InGaZnO₄ in a low-density amorphous state at 4.75 g/cm³, H atom (of a hydroxyl; nearest O at 0.966 and 2.90 Å; its O has In at 2.23 Å (which has 5 O), In at 2.26 Å (5 O), Zn at 2.37 Å (4 O)) at interstitial H (charge +1; as a hydroxyl; nearest metals In at 2.7 Å, In at 2.8 Å, Zn at 2.9 Å, In at 3.2 Å and In at 3.6 Å); r2SCAN (remark: such values missed their lab check, which had only other elements; a learned potential made the glass; includes a lasting rearrangement of the glass); ²H QCC (C_Q) 0.308 MHz; ηQ 0.02